First-principles data

| compound | system | method | remark | energy of the molecule beside the bond before it reacts (relative to the free gas and the empty glass) [eV] |
|---|---|---|---|---|
| Al2O3 (amorphous) | reaction Al-O + NH3 → Al-NH2 + H-O of one molecule with one Al-O bond, attack on the Al of an AlO5 unit at one 1.88 Å bond chosen for a low saddle point, leaving O shared by 3 Al at 94° and 131° to that bond | rev-vdW-DF2 on r²SCAN+rVV10 geometries | not checked against measurements; a learned potential made the glass; other bonds change too; the search is unsure in glasses with a metal | -0.64 |
| amorphous SiO2 with one OH group per six Si atoms (Si36O75H6 model) | reaction Si-O + HF → Si-F + H-O of one molecule with one Si-O bond, at a typical Si–O–Si linkage of 156°, breaking bond 1.61 Å, target Si bonded to 4 O, leaving O to 2 Si | PBE0-D3(BJ) on r²SCAN+rVV10 geometries | not checked against measurements; the glass is a bond-switching model | -0.06 |
| hydrogenated amorphous silicon carbonitride (SiCN:H) with 39% H (modelled as Si36N22C28H54) | reaction Si-N + HF → Si-F + H-N of one molecule with one Si-N bond, at one 1.76 Å bond picked for a low transition state, with the attacked Si bonded to 1 H, 1 N and 2 C, and the leaving N to 3 Si at angles of 106° and 117° to the bond | r²SCAN+rVV10 | not checked against measurements; the glass is a bond-switching model | -0.50 |
| BPSG dielectric containing three boron and two phosphorus atoms per 14 silicon atoms (represented by Si28B6P4O75) | reaction Si-O + H2O → Si-OH + H-O of one molecule with one Si-O bond, for one 1.62 Å Si–O bond chosen for its low-energy transition state, attacked Si coordinated by 4 O, leaving O by 2 Si, Si–O–Si angle 144° | PBE0-D3(BJ) on r²SCAN+rVV10 geometries | not checked against measurements; the glass is a bond-switching model | -0.44 |
| silicon oxycarbide (amorphous, 9 at% C, 0 at% H, model formula Si42C10O64) | reaction Si-O + HF → Si-F + H-O of one molecule with one Si-O bond, for one 1.67 Å Si–O bond chosen for its low-energy transition state, attacked Si coordinated by 4 O, leaving O by 2 Si, Si–O–Si angle 133° | r²SCAN+rVV10 | not checked against measurements; the glass is a bond-switching model | -0.55 |
| low-k organosilicate glass (SiCOH) with a 2:3 CH3:Si ratio (Si27C18O45H54 supercell) | reaction Si-O + H2S → Si-SH + H-O of one molecule with one Si-O bond, r(Si–O) = 1.64 Å, θ(Si–O–Si) = 134°, one bond selected for low E_product, attacked Si CN = 3 (O) + 1 (C), leaving O CN = 2 (Si) | r²SCAN on r²SCAN+rVV10 geometries | not checked against measurements; the glass is a bond-switching model; includes a lasting rearrangement of the glass | 0.10 |
| fluorinated silicate glass (SiOF) containing 7 at.% F (Si36F8O68 cell) | reaction Si-F + H2 → Si-H + HF of one molecule with one Si-F bond, attack at a single representative 1.58 Å bond, on a four-coordinate Si with F at 1.58 Å and O at 1.61, 1.61 and 1.61 Å, departing F bound to 1 Si | rev-vdW-DF2 on r²SCAN+rVV10 geometries | not checked against measurements; the glass is a bond-switching model | -0.12 |
| hydrogenated amorphous SiCN with 21 atomic percent hydrogen (simulated as Si46N32C26H28) | reaction Si-N + NH3 → Si-NH2 + H-N of one molecule with one Si-N bond, one site selected as typical, initial bond length 1.86 Å, attacked Si linked to 2 N and 2 C, leaving-group N to 3 Si at 117° and 128° to the bond being broken | r²SCAN+rVV10 | not checked against measurements; the glass is a bond-switching model; other bonds change too; this glass's gap and easiest reactions may be those of defects; counted from a lower form of the glass | -0.58 |
| organosilicate glass (SiCOH) with one methyl group to each Si (modelled as Si22C22O33H66) | reaction Si-CH3 + HCl → Si-Cl + CH4 of one molecule with one Si-CH3 bond, at one 1.84 Å bond picked as typical, with the attacked Si bonded to 3 O and 1 C, and the leaving C to 3 H and 1 Si at angles of 109°, 112° and 112° to the bond | PBE0-D3(BJ) on r²SCAN+rVV10 geometries | not checked against measurements; the glass is a bond-switching model | -0.48 |
| amorphous Si2N2O | reaction Si-O + HCl → Si-Cl + H-O of one molecule with one Si-O bond, at one 1.63 Å bond picked for a low transition state and for a low product, with the attacked Si bonded to 3 O and 1 N, and the leaving O to 2 Si at an angle of 120° to the bond | r²SCAN on r²SCAN+rVV10 geometries | not checked against measurements; a learned potential made the glass | 0.31 |
| Si4O5N2 (amorphous) | reaction Si-O + NH3 → Si-NH2 + H-O of one molecule with one Si-O bond, site selected as typical, Si–O distance 1.62 Å, first shell of 3 O and 1 N for the attacked Si and 2 Si for the leaving O, Si–O–Si = 124° | r²SCAN on r²SCAN+rVV10 geometries | not checked against measurements; a learned potential made the glass | -0.02 |
| P-doped amorphous SiO2 (PSG) with eight Si atoms for every P atom (simulation cell Si32P4O74) | reaction P-O + H2 → P-H + H-O of one molecule with one P-O bond, at a typical P–O–P linkage of 133°, breaking bond 1.59 Å, target P bonded to 4 O, leaving O to 2 P | r²SCAN on r²SCAN+rVV10 geometries | not checked against measurements; the glass is a bond-switching model | 0.01 |
| organosilicate glass (SiCOH) with CH3/Si = 1/3 (Si30C10O55H30 model) | reaction Si-O + H2 → Si-H + H-O of one molecule with one Si-O bond, at a typical Si–O–Si linkage of 132°, breaking bond 1.61 Å, target Si bonded to 4 O, leaving O to 2 Si | r²SCAN on r²SCAN+rVV10 geometries | not checked against measurements; the glass is a bond-switching model | -0.02 |
| a-SiN:H with 20 at.% H (Si44N62H26 model) | reaction Si-H + H2 → Si-H + H2 of one molecule with one Si-H bond, one representative 1.48 Å bond, attacked Si coordinated by 1 H and 3 N, leaving H by 1 Si | rev-vdW-DF2 on r²SCAN+rVV10 geometries | not checked against measurements; the glass is a bond-switching model | -0.01 |
| organosilicate glass (SiCOH) with CH2 as a quarter of its bridges (modelled as Si32C16O48H32) | reaction Si-O + HBr → Si-Br + H-O of one molecule with one Si-O bond, at one 1.62 Å bond picked as typical, with the attacked Si bonded to 4 O, and the leaving O to 2 Si at an angle of 136° to the bond | r²SCAN+rVV10 | not checked against measurements; the glass is a bond-switching model | 0.33 |
| amorphous SiO2 | reaction Si-O + CH3OH → Si-OCH3 + H-O of one molecule with one Si-O bond, at one 1.62 Å bond picked for a low product, with the attacked Si bonded to 4 O, and the leaving O to 2 Si at an angle of 143° to the bond | PBE0-D3(BJ) on r²SCAN+rVV10 geometries | not checked against measurements; a learned potential made the glass | -0.39 |
| a-SiC:H with 42 at.% H (modeled as Si40C44H60) | reaction Si-Si + NH3 → Si-NH2 + H-Si of one molecule with one Si-Si bond, at one 2.39 Å bond picked for a low product, with the attacked Si bonded to 1 H, 2 C and 1 Si, and the leaving Si to 2 C and 2 Si at angles of 95°, 115° and 130° to the bond | r²SCAN+rVV10 | not checked against measurements; the glass is a bond-switching model; other bonds change too | -0.11 |
| Na2Si2O5 (amorphous) | reaction Na-O + H2O → Na-OH + H-O of one molecule with one Na-O bond, one site picked for a low TS, d(Na–O) = 2.48 Å, CN(attacked Na) = 4 O, CN(leaving O) = 1 Si + 3 Na, angles to the bond at O = 96°, 120°, 121° | PBE0-D3(BJ) on r²SCAN+rVV10 geometries | not checked against measurements; a learned potential made the glass; other bonds change too; the search is unsure in glasses with a metal; includes a lasting rearrangement of the glass | -1.17 |
| HfSiO4 (amorphous) | reaction Si-O + H2 → Si-H + H-O of one molecule with one Si-O bond, one representative site: d(Si–O) = 1.65 Å, attacked Si neighbors 4 O, leaving O neighbors 1 Si + 2 Hf, ∠Si–O–X = 95°, 127° from this bond | r²SCAN+rVV10 | not checked against measurements; a learned potential made the glass; the search is unsure in glasses with a metal | -0.08 |
| SiOCN glass (H atomic fraction 11%, model stoichiometry Si40O40N18C10H14) | reaction Si-N + HCl → Si-Cl + H-N of one molecule with one Si-N bond, for a single 1.75 Å bond selected for a low-lying final state, target Si attached to 2 O and 2 N, leaving N 3-fold coordinated by Si at 125° and 126° to the bond | PBE0-D3(BJ) on r²SCAN+rVV10 geometries | not checked against measurements; the glass is a bond-switching model | -0.52 |
| silicon-rich hydrogenated amorphous silicon nitride (SiN:H) with 13% H (modelled as Si52N56H16) | reaction Si-Si + HF → Si-F + H-Si of one molecule with one Si-Si bond, at one 2.44 Å bond picked for a low product, with the attacked Si bonded to 3 N and 1 Si, and the leaving Si to 3 N and 1 Si at angles of 90°, 114° and 119° to the bond | r²SCAN on r²SCAN+rVV10 geometries | not checked against measurements; the glass is a bond-switching model | 0.98 |
| Hf2Si2O5N2 (amorphous) | reaction Si-O + H2O → Si-OH + H-O of one molecule with one Si-O bond, site selected as typical, Si–O distance 1.59 Å, first shell of 3 O and 1 N for the attacked Si and 2 Si for the leaving O, Si–O–Si = 171° | r²SCAN+rVV10 | not checked against measurements; a learned potential made the glass; other bonds change too; the search is unsure in glasses with a metal | -1.84 |
| amorphous Si44O66 cell representing SiOₓ at x = 1.5 | reaction Si-Si + NH3 → Si-NH2 + H-Si of one molecule with one Si-Si bond, at one 2.36 Å bond picked for a low product, with the attacked Si bonded to 2 O and 2 Si, and the leaving Si to 2 O and 2 Si at angles of 97°, 115° and 117° to the bond | rev-vdW-DF2 on r²SCAN+rVV10 geometries | not checked against measurements; the glass is a bond-switching model | -0.67 |